r²SCAN+rVV10 run on In₃BiS₆ (201) surface (P2₁/m) (remark: perhaps lowered by a distortion) finished: surface energy = 0.53 J/m2
DFT (r2SCAN) run on CaAgAsO4 (Cmcm), neutral O vacancy, O-rich finished: defect formation energy = 2.43 eV